First-principles data

Task: estimate the DFT (r2SCAN) result for the (100) surface of rock-salt zirconium mononitride (Fm-3m).
Answer: work function 2.10 eV
In the lab, ZrN (Fm-3m) shows a work function of 3.9 eV.

Task: estimate the DFT (r2SCAN) result for the (110) surface of TiNiP (Pnma) (no spin).
Answer: work function 4.30 eV

Task: estimate the DFT (r2SCAN) result for the (112) surface of tantalum monoboride (I4_1/amd).
Answer: work function 4.35 eV
When TaB (Cmcm) is measured, the work function is 2.9 eV.

Task: estimate the DFT (r2SCAN) result for the (101) surface of DyNiSb2 (P4/nmm) (spin polarization neglected).
Answer: work function 4.54 eV

Task: estimate the DFT (r2SCAN) result for the (103) surface of ordered PtHg0.25Zn0.75 (P4/mmm).
Answer: work function 4.85 eV

Task: estimate the DFT (r2SCAN) result for the (121) surface of Mn2FeB4 (Immm).
Answer: work function 4.80 eV

Task: estimate the DFT (r2SCAN) result for the (110) surface of Y11Fe12C18 (I-43m).
Answer: work function 3.12 eV

Q: What does DFT (r2SCAN) give for the (01-14) surface of Sc3NbBe4Si4 (P-3m1)?
A: The work function is 4.29 eV.

Q: What does DFT (PBEsol) give for the (011) surface of BaAg8 (Cmcm)?
A: The work function is 3.75 eV.

Q: What does DFT (r2SCAN) give for the (10-12) surface of TmGeO (P-3m1)?
A: The work function is 3.80 eV.

Task: estimate the DFT (r2SCAN) result for the (213) surface of CoNiBe2 (I4/mmm) (spin polarization neglected).
Answer: work function 4.62 eV

Q: What does DFT (r2SCAN) give for the (001) surface of Mg2CoGaGe2 (P-4m2) (spin polarization neglected)?
A: The work function is 3.46 eV.